the aluminum arsenide (110) [F-43m]/copper aluminum diselenide (110) [I-42d] heterointerface was studied in r2SCAN+rVV10 with dielectric-dependent hybrid r2SCAN band edges (remark: this method missed its lab check), where its conduction band step from the substrate to the film equals -0.16 eV. F-43m ZnTe(110) on F-43m AlSb(110) was studied in r2SCAN+rVV10 (remark: this method missed its lab check), where its conduction band step from the substrate to the film equals -0.02 eV.